Crystal & Symmetry & Method & DOS near EF (about ±0.2 eV) [states/eV per atom] \\
\hline
V₂MoAl & #131 & LAK & 1.395 \\
Pt₂Cu₃Al₅ & #123 & DFT (PBEsol) & 0.277 \\